{"formula": "FeAu3Zn2", "sg": "P-3m1, trigonal", "xc": "DFT (PBE)", "density ρ [g/cm^3]": 13.53, "formation energy with respect to competing phases [meV per atom]": 84, "cohesive energy of the solid [eV per atom]": 2.79, "density of states at the Fermi level [per eV per atom]": 0.44}
{"formula": "Na2LiBe3As3", "sg": "C2", "xc": "r2SCAN+rVV10", "density ρ [g/cm^3]": 3.17, "formation energy with respect to competing phases [meV per atom]": 33, "cohesive energy of the solid [eV per atom]": 3.26}
{"formula": "GaAlTe5", "sg": "I-4", "xc": "r2SCAN+rVV10", "density ρ [g/cm^3]": 5.50, "cohesive energy of the solid [eV per atom]": 3.09}
{"formula": "hollandite titanium(IV) oxide", "xc": "r2SCAN+U", "density ρ [g/cm^3]": 3.43, "formation energy with respect to competing phases [meV per atom]": 65, "measured": "density = 3.46 g/cm³ (hollandite TiO2(H))"}
{"formula": "LiLaMo2O8", "sg": "I-4, tetragonal", "xc": "r2SCAN meta-GGA", "density ρ [g/cm^3]": 4.81, "formation energy with respect to competing phases [meV per atom]": 14, "cohesive energy of the solid [eV per atom]": 5.89}
{"formula": "calcium monoaluminate (CaAl2O4)", "sg": "Cmcm, orthorhombic", "xc": "r2SCAN meta-GGA", "density ρ [g/cm^3]": 3.95, "formation energy with respect to competing phases [meV per atom]": 90, "cohesive energy of the solid [eV per atom]": 6.18, "measured": "CaAl2O4 (P21/c): density = 2.98 g/cm³ (printed as relative density)"}
{"formula": "VFeAs2", "sg": "Pmc2_1, orthorhombic", "xc": "r2SCAN meta-GGA", "density ρ [g/cm^3]": 6.87, "formation energy with respect to competing phases [meV per atom]": 37, "cohesive energy of the solid [eV per atom]": 4.11, "density of states at the Fermi level [per eV per atom]": 0.40}
{"formula": "CuSe2Br6", "sg": "P-1, triclinic", "xc": "r2SCAN+rVV10", "density ρ [g/cm^3]": 4.43, "formation energy with respect to competing phases [meV per atom]": 23, "cohesive energy of the solid [eV per atom]": 2.25}